Calculations on rhombohedral Al₂B₂GaP₅ (space group #160) (lattice parameters set to GaAl₂B₂As₅ values) with evGW0@r2SCAN yield an onset of strong absorption (10 per μm) of 3.259 eV, a reflectance at 589 nm of 27.02 %, a refractive index at 589 nm of 3.165, an extinction coefficient at 589 nm of 0.013, a refractive index at 193 nm of 2.128 and an extinction coefficient at 193 nm of 3.222. With r2SCAN+rVV10, we obtain for ZrTiSSe3 (space group Pm) (+1.5% uniaxial strain along [001]) a lattice constant a of 6.040 Å, a lattice constant b of 3.632 Å, a lattice constant c of 6.407 Å, a density of 4.821 g/cm³, a mean distance to the nearest neighbour of 2.536 Å and a shortest distance from S to its first shell of neighbours of 2.449 Å. With GGA-PBEsol, we obtain for trigonal AlAu₆La₂ (space group #164) (+1.6% strain applied along the [0001] axis) a volume of 21 Å³ per atom. With r²SCAN, we obtain for tetragonal NbRu₃VW (space group #99) a lattice constant a of 2.917 Å, a lattice constant c of 10.38 Å, a density of 11.86 g/cm³, a mean distance to the nearest neighbour of 2.619 Å, a shortest distance from Ru to its first shell of neighbours of 2.501 Å and a longest distance from Ru to its first shell of neighbours of 2.937 Å. Calculations on KCO2H (space group Cmcm) (-1% biaxial strain in the (100) plane) with GGA-PBEsol yield an electron effective mass of 2.12 electron masses. Calculations on Sr3PSb (space group Pmmn) with GGA-PBEsol yield a formation energy of -1.1 eV per atom. Calculations on trigonal Co₃SnZn₂ (space group #164) with PET-OMat-S (machine-learned potential) yield a volume of 13 Å³ per atom. With GGA-PBEsol, we obtain for tetragonal Cr₅NbW₄ (space group #123) an elastic constant C33 of 509.2 GPa, an elastic constant C44 of 99.06 GPa, a Poisson's ratio (Hill average) of 0.310, a longitudinal speed of sound in a polycrystal of 5.818 km/s, a transverse speed of sound in a polycrystal of 3.054 km/s and an elastic Debye temperature of 425.9 K. With r²SCAN, we obtain for cubic HgV (space group #221) (remark: not the ground state; doubtful) a formation energy of 0.3 eV per atom. Calculations on Pb3ZnSSe3 (space group Cm) with LDA yield a calculated band gap of 1.0 eV. With PET-OMAD-S (machine-learned potential), we obtain for rhombohedral Al₄GaP₄Sb (space group #160) a shear modulus (Hill average) of 35.46 GPa, a Young's modulus (Hill average) of 91.62 GPa, an elastic constant C11 of 123.6 GPa, an elastic constant C12 of 52.15 GPa, an elastic constant C13 of 41.06 GPa and an elastic constant C33 of 145.2 GPa. Calculations on trigonal AsHgSb (space group #156) with GGA-PBEsol yield a lowest optical phonon at the zone centre (negative if imaginary) of 73.24 cm⁻¹. With AM05, we obtain for monoclinic Co₃Ir₃Ta₂ (space group #6) (lattice parameters set to Mo₂Ir₃Co₃ values) a density of states within about 0.2 eV of the Fermi level of 0.671 states/eV per atom. Calculations on La2Ni4Sb2CN (space group C2/m) (-0.75% uniaxial strain along [010]) with HSE yield a density of states within about 0.2 eV of the Fermi level of 0.397 states/eV per atom, an energy relative to the unstrained cell of 0.364 meV/atom and a uniaxial stress, positive in tension of -0.924 GPa. Calculations on orthorhombic AuCuPd₂Zn (space group #63) with GGA-PBEsol yield a volume of 14 Å³ per atom. With GLLB-SC, we obtain for chalcopyrite LiInTe2 (space group I-42d) an electron effective mass of 0.25 electron masses.